With RPBE//rev-vdW-DF2, we obtain for SiBr<sub>3</sub>CH<sub>3</sub>* → SiBr<sub>3</sub>* + CH<sub>3</sub>* on Si-terminated NbSi<sub>2</sub>(10-12) (remark: only an estimate, as no saddle converged; further bonds break past the saddle) an E<sub>a</sub>,app (from the gas-phase reactant) of 2.19 eV.
With RPBE//rev-vdW-DF2, we obtain for the reaction SiI3CH3* → SiI2CH3* + I* on Si-terminated C54-TiSi2(111) an E<sub>a</sub>,app (from the gas-phase reactant) of 0.76 eV.
Calculations on the elementary step *SiI<sub>3</sub>OC(CH<sub>3</sub>)(CHC(CH<sub>3</sub>)(O)) → *SiI<sub>2</sub>OC(CH<sub>3</sub>)(CHC(CH<sub>3</sub>)(O)) + *I on the Si termination of RhSi(011) (structure type MnP, cell axes b < a < c) with RPBE//rev-vdW-DF2 yield an E<sub>a</sub>,app (from the gas-phase reactant) of -0.05 eV.
Calculations on the reaction Ru(EtCp)(dmpd)* → Ru(CH3C(CH)CHC(CH2)CH3)(EtCp)* + H* on Ru(0001) precovered with 1.3 dmpd per nm² (1.59 nm² cell, dmpd: 2,4-dimethylpentadienyl) with r2SCAN+rVV10//rev-vdW-DF2 (remark: the same calculation in rev-vdW-DF2 missed its lab check on clean surfaces' barriers; any barrier to entering the layer is left out) yield an E<sub>a</sub>,app (from the gas-phase reactant) of -0.90 eV.
With RPBE//rev-vdW-DF2, we obtain for the decomposition of surface-bound N<sub>2</sub>H<sub>4</sub> to surface-bound NH<sub>2</sub>NH and H on Mo(110) with 1.7 coadsorbed (CH<sub>3</sub>)<sub>3</sub>CN per nm² (supercell area of 1.75 nm²) (remark: any barrier to entering the layer is left out) an E<sub>a</sub>,app (from the gas-phase reactant) of -0.13 eV.
Calculations on POF<sub>3</sub>(a) → PF<sub>2</sub>O(a) + F(a) on the Ir(111) facet with RPBE//rev-vdW-DF2 yield an E<sub>a</sub>,app (from the gas-phase reactant) of 0.96 eV.
With RPBE//rev-vdW-DF2, we obtain for SiHF<sub>3</sub>(a) → SiHF<sub>2</sub>(a) + F(a) on the Rh(211) facet (remark: it probably has a faster way to split; DFT didn't follow the whole path) an E<sub>a</sub>,app (from the gas-phase reactant) of 0.99 eV.
Calculations on the reaction Br2* → 2 Br* on Si-terminated TaSi2(10-12) with optB88-vdW//rev-vdW-DF2 (remark: the same calculation in rev-vdW-DF2 missed its lab check; the saddle is mainly another motion than the bond's breaking; a reactant or product has no intact minimum) yield an E<sub>a</sub>,app (from the gas-phase reactant) of -0.86 eV.
With rev-vdW-DF2, we obtain for Al(CH<sub>3</sub>)<sub>3</sub>* → Al(CH<sub>3</sub>)<sub>2</sub>* + CH<sub>3</sub>* on CH<sub>3</sub>-precovered, Al-terminated θ-CuAl<sub>2</sub>(001) (4.1 CH<sub>3</sub>/nm²) (supercell area of 1.46 nm²) (remark: this method missed its lab check on clean surfaces' barriers; the saddle has no imaginary mode on a rigid slab; the surface itself rearranges) an E<sub>a</sub>,app (from the gas-phase reactant) of -0.71 eV and a TS energy shift, covered minus clean surface, gas-referenced of 0.11 eV.
With RPBE//rev-vdW-DF2, we obtain for Si<sub>3</sub>H<sub>8</sub>* → SiH<sub>3</sub>SiH<sub>2</sub>* + SiH<sub>3</sub>* on Si-terminated CoSi<sub>2</sub>(111) an E<sub>a</sub>,app (from the gas-phase reactant) of 1.26 eV.
Calculations on the reaction MoO2Cl2* → MoOCl2* + O* on Si-terminated tetragonal MoSi2(112) precovered with 16.9 Si per nm² (1.24 nm² cell) with rev-vdW-DF2 (remark: this method missed its lab check on clean surfaces' barriers; the layer has a lower arrangement that the search missed; the saddle has no imaginary mode on a rigid slab; the surface itself rearranges; counts from the reactant's rearranged layer; the top may be too high, as its layer is in a higher form than the reactant's; the saddle is mainly another motion than the bond's breaking; further bonds break past the saddle) yield an E<sub>a</sub>,app (from the gas-phase reactant) of -2.16 eV.
With RPBE//rev-vdW-DF2, we obtain for the reaction Hacac* → acac* + H* on Al/Co-terminated CoAl(110) (Hacac: acetylacetone (enol), acac: acetylacetonate) an E<sub>a</sub>,app (from the gas-phase reactant) of 0.58 eV.
With rev-vdW-DF2, we obtain for the surface reaction RhF<sub>6</sub>(ads) → RhF<sub>5</sub>(ads) + F(ads) on Al/Rh-terminated RhAl(110) initially covered with 11.9 H adatoms per nm² (supercell area of 1.01 nm²) (remark: this method missed its lab check on clean surfaces' barriers; only an estimate, as no saddle converged; a reactant or product has no intact minimum) an E<sub>a</sub>,app (from the gas-phase reactant) of -6.70 eV.